a 5-atom Sb cluster on bare monoclinic HfO2(-111), lowest heaped or upright form
functional: r2SCAN+rVV10
d_min(Sb-Sb) in the cluster: 2.79 angstrom
d_min to surface O: 2.05 angstrom
overall charge state of the cluster from Bader charge analysis: 0.17 e
cluster net spin magnetic moment from Hirshfeld analysis: 0.8 μB
E_adh, frozen free-cluster reference (positive = bound): 2.08 eV

cluster of 3 Sb atoms on α-cristobalite SiO2(101) with 4.9 surface F per nm², lowest-energy flat-lying configuration
functional: r2SCAN+rVV10
d_min(Sb-Sb) in the cluster: 2.70 angstrom
d_min to surface F: 3.61 angstrom
overall charge state of the cluster from Bader charge analysis: 0.08 e
cluster net spin magnetic moment from Hirshfeld analysis: 0.9 μB
E_adh, frozen free-cluster reference (positive = bound): 0.38 eV

Sb_5 on clean tetragonal W2N(001) (β-Mo2N structure), minimum-energy piled-up or vertical arrangement
functional: DFT (PBEsol)
remark: the surface is metastable, as it has a lower form
d_min(Sb-Sb) in the cluster: 2.85 angstrom
d_min to surface N: 2.51 angstrom
overall charge state of the cluster from Bader charge analysis: -0.50 e
cluster net spin magnetic moment from Hirshfeld analysis: 0.0 μB
E_adh, frozen free-cluster reference (positive = bound): 10.71 eV

graphene-supported Sb_3 cluster, lowest-energy flat-lying configuration
functional: r2SCAN+rVV10
d_min(Sb-Sb) in the cluster: 2.70 angstrom
d_min to surface C: 3.55 angstrom
overall charge state of the cluster from Bader charge analysis: 0.04 e
cluster net spin magnetic moment from Hirshfeld analysis: 0.9 μB
E_adh, frozen free-cluster reference (positive = bound): 0.49 eV

Sb ad-cluster of 4 atoms on Cu(111), lowest-energy flat-lying configuration
functional: r2SCAN+rVV10
d_min(Sb-Sb) in the cluster: 2.94 angstrom
d_min to surface Cu: 2.57 angstrom
overall charge state of the cluster from Bader charge analysis: 0.25 e
cluster net spin magnetic moment from Hirshfeld analysis: 0.0 μB
E_adh, frozen free-cluster reference (positive = bound): 7.70 eV

Sb_6 on TiN(111) with the next N plane completely substituted by NH groups, lowest-energy flat-lying configuration
functional: r2SCAN+rVV10
remark: the flat form may be barely stable, or a saddle; an idealized termination; the flat form isn't level
d_min(Sb-Sb) in the cluster: 2.67 angstrom
d_min to surface H: 2.62 angstrom
overall charge state of the cluster from Bader charge analysis: -0.37 e
cluster net spin magnetic moment from Hirshfeld analysis: 0.4 μB
E_adh, frozen free-cluster reference (positive = bound): 1.68 eV

Sb_6 cluster on the clean GaN(10-10) surface, lowest-energy flat-lying configuration
functional: r2SCAN+rVV10
remark: the flat form isn't level
d_min(Sb-Sb) in the cluster: 2.81 angstrom
d_min to surface N: 2.12 angstrom
overall charge state of the cluster from Bader charge analysis: 1.16 e
cluster net spin magnetic moment from Hirshfeld analysis: 0.0 μB
E_adh, frozen free-cluster reference (positive = bound): 9.86 eV

antimony cluster (n = 4) on a monolayer WSe2 support, minimum-energy piled-up or vertical arrangement
functional: r2SCAN+rVV10
d_min(Sb-Sb) in the cluster: 2.82 angstrom
d_min to surface Se: 3.88 angstrom
overall charge state of the cluster from Bader charge analysis: 0.07 e
cluster net spin magnetic moment from Hirshfeld analysis: 0.0 μB
E_adh, frozen free-cluster reference (positive = bound): 0.58 eV

Sb ad-cluster of 5 atoms on Ta(110), lowest-energy flat-lying configuration
functional: r2SCAN+rVV10
d_min(Sb-Sb) in the cluster: 3.07 angstrom
d_min to surface Ta: 2.77 angstrom
overall charge state of the cluster from Bader charge analysis: -2.52 e
cluster net spin magnetic moment from Hirshfeld analysis: 0.0 μB
E_adh, frozen free-cluster reference (positive = bound): 18.08 eV

antimony cluster (n = 3) on a monolayer MoS2 support, minimum-energy piled-up or vertical arrangement
functional: r2SCAN+rVV10
d_min(Sb-Sb) in the cluster: 2.64 angstrom
d_min to surface S: 2.55 angstrom
overall charge state of the cluster from Bader charge analysis: 0.30 e
cluster net spin magnetic moment from Hirshfeld analysis: 0.7 μB
E_adh, frozen free-cluster reference (positive = bound): 0.72 eV

Sb ad-cluster of 4 atoms on Ru(0001), minimum-energy piled-up or vertical arrangement
functional: r2SCAN+rVV10
d_min(Sb-Sb) in the cluster: 2.89 angstrom
d_min to surface Ru: 2.56 angstrom
overall charge state of the cluster from Bader charge analysis: 0.57 e
cluster net spin magnetic moment from Hirshfeld analysis: 0.0 μB
E_adh, frozen free-cluster reference (positive = bound): 7.88 eV

supported Sb_5 cluster on bare α-Al2O3(0001), lowest-energy flat-lying configuration
functional: r2SCAN+rVV10
remark: the flat form isn't level
d_min(Sb-Sb) in the cluster: 2.79 angstrom
d_min to surface O: 2.18 angstrom
overall charge state of the cluster from Bader charge analysis: 0.00 e
cluster net spin magnetic moment from Hirshfeld analysis: 0.8 μB
E_adh, frozen free-cluster reference (positive = bound): 3.18 eV

a 6-atom Sb cluster on monolayer h-BN, lowest flat-lying form
functional: r2SCAN+rVV10
d_min(Sb-Sb) in the cluster: 2.68 angstrom
d_min to surface B: 3.62 angstrom
overall charge state of the cluster from Bader charge analysis: 0.08 e
cluster net spin magnetic moment from Hirshfeld analysis: 1.8 μB
E_adh, frozen free-cluster reference (positive = bound): 0.88 eV

Sb_2/CH3–Si(111) (one CH3 on each top-layer Si atom), minimum-energy piled-up or vertical arrangement
functional: r2SCAN+rVV10
d_min(Sb-Sb) in the cluster: 2.48 angstrom
d_min to surface H: 3.32 angstrom
overall charge state of the cluster from Bader charge analysis: 0.01 e
cluster net spin magnetic moment from Hirshfeld analysis: 0.0 μB
E_adh, frozen free-cluster reference (positive = bound): 0.18 eV